When lithium monosilicide (P3m1) is calculated with LDA, the density of states within about 0.2 eV of the Fermi energy is 0.110 states/eV per atom.
We ran GGA-PBEsol on MgTaGe (P4/nmm) and found that its density of states within about 0.2 eV of the Fermi energy is 0.377 states/eV per atom, its free-carrier plasma energy averaged over all directions is 3.986 eV, its basal-plane Drude plasma energy ħω_p is 4.758 eV, its Drude plasma energy ħω_p along the c axis is 1.543 eV, its direction-averaged ρλ is 19.05 10⁻¹⁶ Ω m² and its bulk resistivity × MFP, basal plane is 13.75 10⁻¹⁶ Ω m².
We ran GGA-PBEsol on Cu₂Pt₃ (P3̄m1) (in the Cu₂Al₃ lattice) and found that its density of states within about 0.2 eV of the Fermi energy is 1.393 states/eV per atom.
We ran WC on L12 TiPd₃ (Pm3̄m) (remark: doubtful: the average over energy may be far from the value at the Fermi level itself, and can even change the other way) and found that its density of states within about 0.2 eV of the Fermi energy is 0.593 states/eV per atom and its mean Fermi velocity ⟨vF⟩ is 2.007 10⁵ m/s.
When HfFeIrIn (F4̄3m) is calculated with revTPSS, the density of states within about 0.2 eV of the Fermi energy is 0.200 states/eV per atom and the mean Fermi velocity ⟨vF⟩ is 2.374 10⁵ m/s.
When Ti2Re (P-3m1) is calculated with SCAN, the density of states within about 0.2 eV of the Fermi energy is 0.951 states/eV per atom and the mean Fermi velocity ⟨vF⟩ is 3.088 10⁵ m/s.
We ran WC on NbNi2 (Immm) and found that its density of states within about 0.2 eV of the Fermi energy is 0.736 states/eV per atom and its mean Fermi velocity ⟨vF⟩ is 3.795 10⁵ m/s.
We ran r²SCAN on Mn₃Ge (I4/mmm) (-1% equibiaxial strain in (100)) (remark: not the ground state) and found that its density of states within about 0.2 eV of the Fermi energy is 0.615 states/eV per atom, its mean Fermi velocity ⟨vF⟩ is 3.554 10⁵ m/s, its spin polarization near the Fermi level is -23.24 %, its maximum local spin moment is 3.455 μB, its strain energy is 62.01 meV atom⁻¹ and its average in-plane stress (σxx + σyy)/2 (tensile > 0) is -9.289 GPa. In the lab, unstrained Mn3Ge (D0_22, I4/mmm) shows an ordered moment of 3.4 μB (for Mn, 298 K, composition Mn3.4Ge, site I).
We ran r²SCAN on TiSi2-type titanium digermanide (-1% equibiaxial strain in (100)) and found that its density of states within about 0.2 eV of the Fermi energy is 0.320 states/eV per atom, its strain energy is 3.063 meV atom⁻¹ and its average in-plane stress (σxx + σyy)/2 (tensile > 0) is -3.254 GPa.
When Cu₂Al₃ (P3̄m1) is calculated with r²SCAN+D3(BJ), the density of states within about 0.2 eV of the Fermi energy is 0.210 states/eV per atom.
We ran MS0 on WNbCSi (Pmm2) (in the WMoCSi lattice) and found that its density of states within about 0.2 eV of the Fermi energy is 0.529 states/eV per atom and its mean Fermi velocity ⟨vF⟩ is 3.729 10⁵ m/s.
When CSi3 (R-3m) is calculated with r²SCAN, the density of states within about 0.2 eV of the Fermi energy is 0.173 states/eV per atom.
When CaAuZn3 (I4mm) is calculated with r²SCAN, the density of states within about 0.2 eV of the Fermi energy is 0.440 states/eV per atom, the free-carrier plasma energy averaged over all directions is 6.609 eV, the basal-plane Drude plasma energy ħω_p is 6.960 eV, the Drude plasma energy ħω_p along the c axis is 5.846 eV, the direction-averaged ρλ is 10.04 10⁻¹⁶ Ω m² and the bulk resistivity × MFP, basal plane is 8.801 10⁻¹⁶ Ω m².
When alpha-stannous oxide (-2% strain applied along the [110] axis) is calculated with LDA, the density of states within about 0.2 eV of the Fermi energy is 0.052 states/eV per atom.
We ran optB86b-vdW on ZrZn₂ (P6₃/mmc) and found that its density of states within about 0.2 eV of the Fermi energy is 0.338 states/eV per atom.
When Au₂B (P6₃/mmc) is calculated with r²SCAN, the density of states within about 0.2 eV of the Fermi energy is 0.326 states/eV per atom, the free-carrier plasma energy averaged over all directions is 6.786 eV, the basal-plane Drude plasma energy ħω_p is 6.185 eV, the Drude plasma energy ħω_p along the c axis is 7.852 eV, the direction-averaged ρλ is 10.01 10⁻¹⁶ Ω m² and the bulk resistivity × MFP, basal plane is 11.10 10⁻¹⁶ Ω m².
We ran LDA on CaAu₅ (F4̄3m) (in the SrAu₅ lattice) (remark: doubtful) and found that its density of states within about 0.2 eV of the Fermi energy is 0.323 states/eV per atom.
When AgGeSeS₂ (C2/m) (under biaxial strain of +3% in the (001) plane, other dimensions fixed) is calculated with v2-sregTM, the density of states within about 0.2 eV of the Fermi energy is 0.648 states/eV per atom.
We ran r²SCAN on ZrNbSi₂As₂ (P4mm) and found that its density of states within about 0.2 eV of the Fermi energy is 0.260 states/eV per atom, its free-carrier plasma energy averaged over all directions is 3.654 eV, its basal-plane Drude plasma energy ħω_p is 4.199 eV, its Drude plasma energy ħω_p along the c axis is 2.189 eV, its direction-averaged ρλ is 22.09 10⁻¹⁶ Ω m² and its bulk resistivity × MFP, basal plane is 17.15 10⁻¹⁶ Ω m².
We ran HSE12s on HfMnPt₂ (I4/mmm) and found that its density of states within about 0.2 eV of the Fermi energy is 0.287 states/eV per atom, its spin polarization near the Fermi level is -0.78 % and its maximum local spin moment is 4.574 μB.
We ran vdW-DF-cx on Sr2ZnSi3 (Cm) and found that its density of states within about 0.2 eV of the Fermi energy is 0.249 states/eV per atom.
We ran HSE12s on Ta5Ru (C2/m) and found that its density of states within about 0.2 eV of the Fermi energy is 0.580 states/eV per atom.
We ran HSE on Ru5Al (P-6m2) and found that its density of states within about 0.2 eV of the Fermi energy is 0.553 states/eV per atom.
When La₂PtAu (R3̄m) is calculated with r²SCAN+SOC, the density of states within about 0.2 eV of the Fermi energy is 0.607 states/eV per atom and the mean Fermi velocity ⟨vF⟩ is 4.831 10⁵ m/s.